According to r²SCAN+rVV10, TlBiP2Se6 in P21/c, #14 has a V/N of 27 Å³ per atom.
According to r²SCAN+U, MnInSiO5 in Pnnm, #58 has a maximum magnetic moment on an individual atom of 3.30 μ_B, a μ_0M_s of 0.00 T and a ferromagnetic stabilization energy relative to the lowest competing magnetic order of -43 meV per magnetic atom.
At the r²SCAN level, the (10-1) surface of RuGe2 in C2/m shows a specific surface energy of 1.1 J m⁻².
According to isotropic Eliashberg theory in PBEsol, BaPd3Ge in Imma, #74 has an isotropic Eliashberg Tc of 0.0 K.
According to r²SCAN, KGdTe2 in R-3m, #166 (remark: without scattering by spins) has an a-axis lattice thermal conductivity at 300 K (r2SCAN, phonon BTE) of 3.38 W/m·K, a phonon thermal conductivity along b at 300 K from r²SCAN Boltzmann transport calculations of 3.38 W/m·K, a phonon thermal conductivity along the c axis at 300 K from r2SCAN Boltzmann transport calculations of 1.60 W/m·K, a directionally averaged lattice thermal conductivity κl at 300 K for a monoisotopic composition (Peierls–Boltzmann equation, r2SCAN) of 2.84 W/m·K and a highest principal lattice thermal conductivity (LTC) at 300 K from an r2SCAN phonon BTE calculation of 3.38 W/m·K.
At the BSE on r²SCAN level, β-V2O5 in P21/m shows an O K-edge linear dichroism of 5.57 Mb and a BSE core-exciton binding energy of the first O K-edge peak of 0.6 eV.
At the HSE06 level, Ag2ZnSiTe4 in I-4, #82 shows a computed smallest valence-to-conduction band separation at the same k-point of 1.52 eV and a computed band gap including spin-orbit coupling of 1.30 eV.
According to r²SCAN, Pu2AlSi2 in Immm, #71 (remark: the magnetic order is undecided) has a net magnetization of 2.2 μB per atom.
At the r²SCAN+rVV10 level, Cu2ZnSnTe2Se2(110) surface in P1, #1 shows a specific surface energy of 0.6 J m⁻².
At the r²SCAN level, SrHf3N4 in R-3m, #166 shows an optical transmission window width above the lowest-energy plasmon of 0.46 eV, a width of the hyperbolic energy window of 0.07 eV, a CIELAB chroma C*ab of 69, a lightness index L* of 78, an a* (CIE 1976 L*a*b*) of 13 and a b* value of 68.
At the Boltzmann equation in r²SCAN+U level, Ga2VO4 in P4122, #91 (temperature: 300, grain: 50) (remark: without scattering by spins) shows a directionally averaged κL at 300 K (BTE, r2SCAN+U) of 26.78 W/m·K, a minimum over directions of the lattice thermal conductivity κl at 300 K from Boltzmann transport using r2SCAN with a Hubbard U correction of 26.57 W/m·K, a ratio of κph along the most conductive direction to that along the least conductive (300 K, Boltzmann equation, r²SCAN+U) of 1.02 and an average lattice thermal conductivity at 300 K for a grain size of 50 nm (r2SCAN+U) of 7.9 W/m·K.
According to r²SCANh, of the electrons alone, at long wavelengths, Ge(TeO3)2 in P21/c, #14 has a refractive index anisotropy (Δn) of 0.091 and a refraction index of 1.871.